First-principles data

| Formula | Symmetry | Case | Functional | Remark | Formation energy [eV] |
|---|---|---|---|---|---|
| hexagonal VMoS₄ | P-6m2 | neutral S vacancy defect (next to 3 V), pure-element reservoirs, 24-atom supercell | MACE-MPA-0 (machine-learned potential) | doubtful: it includes the strain energy of another functional's geometry | 1.31 |